{"compound": "Co₈Ir(0 0 1) surface", "space_group": "I4/mmm, no. 139", "system": "5.3 Å film", "method": "HSE", "remark": "doubtful: the cells may be in different spin or electronic states, so their differences needn't come from the stated change", "density of states N(E) averaged over approximately E_F ± 0.2 eV [states/eV per atom]": 0.166, "spin polarisation near the Fermi level [%]": 7.63, "maximum local spin moment [μ_B]": 2.221}
{"compound": "La2WMoC3", "space_group": "Cm", "method": "GGA-PBEsol", "θ_D from the mean sound velocity [K]": 393.1}
{"compound": "BiGaO3", "space_group": "P21/c", "system": "neutral Ga vacancy, 40-atom cell, from the pure elements", "method": "HSE", "formation energy [eV]": 8.20}
{"compound": "Bi₂HfO₂S₄Sr", "space_group": "P1, no. 1", "method": "r²SCAN", "⟨d_NN⟩ for S [Å]": 2.582}